Simulation summary

Q: What does RPBE give for NbSiC2 (space group P3m1) (remark: doubtful: it includes the strain energy of another functional's geometry)?
A: The E<sub>f</sub> is 0.06 eV atom⁻¹.